Calculated properties

| Compound | Space group | Case | Method | Remark | Result |
|---|---|---|---|---|---|
| Mn$_{2}$FePtNi$_{2}$(110) surface | P4mm, no. 99 | film thickness 5.8 Å | GGA-PBEsol | - | work function 4.75 eV |
| RbVO$_{3}$(010) surface | Pbcm, no. 57 | film thickness 5.7 Å | GGA-PBEsol | - | electron affinity 3.17 eV |
| PtPd(11$\bar{2}$0) surface | P$\bar{6}$m2, no. 187 | film thickness 9.5 Å | HLE17 | doubtful | density of states within about 0.2 eV of the Fermi level 1.954 states/eV per atom |
| La3Au8Al3 | P-1 | neutral La vacancy (8-fold site), 28-atom cell | r²SCAN | - | density of states within about 0.4 eV of the Fermi level 0.472 states/eV per atom |
| Cu$_{3}$Se$_{2}$Cl$_{2}$ | I2$_{1}$3, no. 199 | - | WC | - | density of states within about 0.4 eV of the Fermi level 0.874 states/eV per atom |
| La$_{2}$AuGe | P4/mmm, no. 123 | platinum incorporated on the gold sublattice (Pt$_\text{Au}$), 1 in every 8 substituted | GGA-PBEsol | - | substitution energy -0.44 eV |
| Y$_{6}$Zn$_{5}$Sn | Immm, no. 71 | neutral yttrium-site vacancy (V$_\text{Y}$) (next to 2 Sn, 6 Y and 6 Zn), 24-atom host supercell | HSE | - | density of states within about 0.4 eV of the Fermi level 0.587 states/eV per atom |
| SrLaAuGe(110) surface | F$\bar{4}$3m, no. 216 | film thickness 5.3 Å | HSE | - | calculated band gap 0.59 eV |
| HfCo$_{6}$Ga$_{5}$(010) surface | Cmmm, no. 65 | film thickness 18.3 Å | HSE | - | density of states within about 0.2 eV of the Fermi level 0.236 states/eV per atom; spin polarisation near the Fermi level -15.32 %; largest spin moment on one atom 1.831 μB |
| Rb2Mn3Se4 | Ibam | neutral Mn-on-Rb antisite, 36-atom cell | r²SCAN0 | not the ground state; doubtful: the moment doesn't fit the electron count, so bands are partly filled on this k-mesh | calculated widest gap near the Fermi level 2.365 eV; calculated gap between filled and empty levels 0.000 eV; net spin moment of the cell 64.5 μB; largest spin moment on one atom 4.555 μB |
| Mg$_{2}$La$_{2}$Sb$_{2}$N(001) surface | I4/mmm, no. 139 | film thickness 8.0 Å | r²SCAN+SOC | - | work function 1.72 eV |
| chalcopyrite CuAlSe$_{2}$ | I$\bar{4}$2d, no. 122 | silver incorporated on the copper sublattice (Ag$_\text{Cu}$), 10% Ag substitution | HSE | - | lattice constant a 5.668 Å; lattice constant c 11.06 Å; mean distance from the doped site to its 4 nearest neighbours 2.616 Å; change in volume per atom 1.240 % |